Cs2PbCdCl6 in No. 123 / SevenNet-0 (machine-learned potential) / volume 34.2 Å³ per atom
SnO2 in No. 154, (0001)-oriented surface, 10.6 Å film / SCAN / electron affinity 5.77 eV [lab value: SnO2 (P42/mnm): electron affinity = 4.5 eV]